Calculated properties

Within r2SCAN meta-GGA, La2FeReN5 in P4/mmm, No. 123 is found to have a calculated density of 8.47 g/cc, an energy above the lowest-energy combination of other phases of 22 meV/atom, a cohesive energy of 5.81 eV per atom and a D(EF) of 0.17 per eV per atom.
HfNF in P4/nmm, No. 129 was studied in r2SCAN meta-GGA, where its calculated density equals 8.88 g/cc and its energy above the lowest-energy combination of other phases equals 60 meV/atom.
BaLaScTcO6 in R3, No. 146 was studied in r2SCAN meta-GGA, where its calculated density equals 6.41 g/cc, its energy above the lowest-energy combination of other phases equals 23 meV/atom and its cohesive energy equals 6.43 eV per atom.
Ag2S in Cmcm, No. 63 was studied in r2SCAN meta-GGA, where its calculated density equals 6.73 g/cc, its energy above the lowest-energy combination of other phases equals -46 meV/atom and its cohesive energy equals 3.02 eV per atom. Experimentally, Ag2S (P21/c) has a cohesive energy of 3.03 eV per atom (heats of formation). Experimentally, Ag2S (acanthite, P21/c) has a density of 7.22 g/cm³.